Calculated properties

Within r²SCAN, PdCs₂F₅ (space group P4/mmm) is found to have a mass density of 4.41 g/cm3, an energy relative to competing phases of -8 meV atom⁻¹ and a cohesive energy per atom of 3.61 eV atom⁻¹.